Simulation summary

According to rev-vdW-DF2, a 2D sheet of ordered GeS₀.₅Se₀.₅ (#11) (layer count 1) has a mean electron mass of 0.28 m_e.
At the rVV10 level, vanadium incorporated on the Mo sublattice (site 1 of 3) in ordered W₀.₂₅Mo₀.₇₅Se₀.₅Te₁.₅ (#156) (1 out of 9) shows a substitution energy of -0.19 eV.
At the r²SCAN level, a (110) slab of indium antimonide (thickness ≈ 9 Å, As substituted for the outermost Sb) shows an electron affinity of 4.02 eV.
According to HSEsol, the (11-20) surface of TiSiC₂ (#156) (film thickness 9.7 Å) has a calculated band gap of 1.74 eV.
At the r²SCAN level, neutral N in an interstitial position in Nb₂CO (#166) (cell size N_atoms = 28) shows a density of states within about 0.4 eV of the Fermi level of 0.294 states/eV per atom.
At the GGA-PBEsol level, As incorporated on the Si sublattice (next to 2 Co, 2 Ni and 6 Si) in CoNi₃Si₈ (#65) (with 12.5% arsenic) shows a density of states within about 0.4 eV of the Fermi level of 0.289 states/eV per atom.
According to GGA-PBE, the (100) surface of CuNbO₃ (#12) (film thickness 5.1 Å) has an ionization energy of 6.04 eV.
At the PET-OMat-S (machine-learned potential) level, the (110) surface of RuIrNiCu (#25) (film thickness 6.5 Å) shows a surface energy of 2.03 J/m2.
According to r²SCAN, the (11-20) surface of HgZnSeTe (P3m1) (6.5 Å film) has a calculated band gap of 1.66 eV.
According to r²SCAN+rVV10, Nb incorporated on the W sublattice in HfWN₂ (#187) (with 25% niobium) has a density of states within about 0.4 eV of the Fermi level of 0.164 states/eV per atom.
According to GGA-PBE, the (100) surface of TaMoN (#129) (film thickness 7.7 Å) has a mean distance to the nearest neighbour of 2.117 Å, a distance between the film's outermost nuclei of 6.186 Å and a shortest distance between two atoms of 1.996 Å.
According to WC, Cs₂KGaCl₆ (#216) has an energy of formation of -1.88 eV/atom.
At the r²SCAN level, a (100) film of IrCo2Ni (about 10 Å thick ({100} on the underlying tetragonal axes), with Rh for the outermost Co) shows a net moment of 1.28 μB/atom.
According to GGA-PBEsol, the (11-20) surface of AuCd (#166) (film thickness 9.0 Å) has a density of states within about 0.2 eV of the Fermi level of 0.350 states/eV per atom.
According to PBEsol+D3, Bi incorporated on the Cu sublattice in a sheet of cupric oxide (with 25% bismuth) has a density of states within about 0.4 eV of the Fermi level of 0.357 states/eV per atom.
At the GFN1-xTB (tight binding) level, Bi incorporated on the Si sublattice (next to 2 C) in Si₄CGe₃ (#38) (1 out of 16) shows a density of states within about 0.4 eV of the Fermi level of 0.172 states/eV per atom.